{"compound": "Ga8Al3", "space_group": "C2/m", "method": "PBEsol+SOC", "density of states within about 0.4 eV of the Fermi level [states/eV per atom]": 0.371}
{"compound": "Sc2AsO", "space_group": "R-3m", "system": "substitutional germanium on the arsenic site, 1 out of 7", "method": "DFT-HSE06", "density of states within about 0.4 eV of the Fermi level [states/eV per atom]": 0.307}
{"compound": "Mg2CdO3", "space_group": "Cc", "system": "neutral Mg vacancy (site 2 of 2), 36-atom cell, from the pure elements", "method": "DFT-r2SCAN", "formation energy [eV]": 9.15}
{"compound": "As4Te3S3", "space_group": "Cm", "method": "rev-vdW-DF2", "volume [Å³ per atom]": 25.0}
{"compound": "BaPdBiSb", "space_group": "Cmcm", "method": "PET-OMat-S (machine-learned potential)", "remark": "without LO-TO splitting", "highest zone-center phonon [cm⁻¹]": 173}
{"compound": "Ru2NiAl2", "space_group": "I4mm", "system": "neutral Al-on-Ru antisite (next to 8 Al, 1 Ni and 5 Ru), 25-atom cell, from the pure elements", "method": "DFT-HSE06", "remark": "doubtful: it includes the strain energy of another functional's geometry", "formation energy [eV]": 0.13}
{"compound": "Pt2Cu3 (110) surface", "space_group": "P4_2/m", "system": "8.2 Å thick film", "method": "DFT-HSE06", "density of states within about 0.2 eV of the Fermi level [states/eV per atom]": 0.391}
{"compound": "rutile-type WO2", "system": "substitutional sulfur on the oxygen site, 6.25% S-doped", "method": "r²SCAN+SOC", "remark": "doubtful: the cells may differ in a second way, such as a distortion that only some of them made, so their differences needn't come from the stated change", "density of states within about 0.4 eV of the Fermi level [states/eV per atom]": 0.284}
{"compound": "AgRh5Co6Al4", "space_group": "Cm", "method": "DFT-PBEsol", "theoretical band gap [eV]": 0.00}
{"compound": "SrCaNb2O6", "space_group": "I-42m", "method": "AM05", "density of states within about 0.4 eV of the Fermi level [states/eV per atom]": 0.286}
{"compound": "BaScAuTe3 (110) surface", "space_group": "Cmcm", "system": "12.5 Å thick film", "method": "DFT-HSE06", "remark": "doubtful: the cells may differ in a second way, such as a distortion that only some of them made, so their differences needn't come from the stated change", "ionization energy [eV]": 5.17}
{"compound": "Pt3Cu4Sn", "space_group": "P-1", "method": "DFT-r2SCAN", "volume [Å³ per atom]": 14.1}